Crystal & Case & Method & Remark & Minimum intra-cluster Co-Co bond length [Å] & min. distance to a surface chlorine atom [Å] & sum of the Bader charges of the cluster atoms [e] & Hirshfeld-partitioned net spin moment on the supported cluster [μ_B] & Adhesion energy from a single-point free-cluster reference at the supported geometry (positive if bound) [eV] \\
\hline
a 4-atom Co cluster on α-cristobalite SiO2(101) with 4.9 Cl per nm² & lowest flat-lying form & r²SCAN+rVV10 & a lower flat form between the capping groups may have been missed; the flat form may be barely stable, or a saddle & 2.17 & 3.32 & 0.08 & 10.0 & 0.31 \\